Sb₂Se₂Te (space group R3m, rhombohedral), sheared by +1.2% between the [11-20] and [0001] axes by PBEsol+D3(BJ) → ΔE vs. the undeformed cell 0.614 meV per atom, shearing stress 0.609 GPa
MgAu₂CoC (space group P4/mmm, tetragonal) by DFT (r2SCAN) → K0 133 GPa
Sc₄N₂Te₃ (space group Pnma, orthorhombic), +3% uniaxial deformation along [100] by DFT (r2SCAN) → calculated energy gap 1.20 eV
MgHf₄N₅ (space group I4/m, tetragonal), -0.75% uniaxial deformation along [001] by DFT (r2SCAN) → average strain perpendicular to the loading direction 0.130 %
Rb2CuNiF6 (space group Fm-3m) by DFT (PBEsol) (remark: doubtful) → formation energy -2.12 eV per atom
Pb₄CdSe₅ (space group Immm, orthorhombic) by PET-OMat-S (machine-learned potential) → average volume per atom 28.8 Å³ per atom
PtPd₃Fe₄ (space group I4/mmm, tetragonal) by PET-OMat-S (machine-learned potential) → shear modulus (VRH average) 121.4 GPa, Young's modulus E in the Hill approximation 256.8 GPa, elastic constant C11 210.3 GPa, elastic constant C12 62.01 GPa, elastic constant C13 39.59 GPa, elastic constant C33 175.9 GPa
Pt₅PdS₁₂ (space group C2/m, monoclinic), -0.8% uniaxial deformation along [100] by rev-vdW-DF2 → me* 0.29 m0
Zr₂VRh₃ (space group Immm, orthorhombic) by DFT (PBEsol) → calculated energy gap 0.00 eV
ZnInPO (space group Pmc2₁, orthorhombic), -0.75% uniaxial deformation along [100] by DFT (PBEsol) → electronic DOS in a window of about ±0.2 eV centered on the Fermi energy 0.086 states/eV per atom, ΔE vs. the undeformed cell 0.301 meV per atom, uniaxial stress (+ tensile, − compressive) -0.679 GPa
Cu₂LaYS₄ (space group I-4m2, tetragonal) by DFT (r2SCAN) → average volume per atom 20.6 Å³ per atom
Fe₉Al₂Zn (space group P-3m1, trigonal) by PET-OMat-S (machine-learned potential) (remark: without LO-TO splitting) → highest phonon wavenumber at q = 0 (without LO–TO splitting) 356 cm⁻¹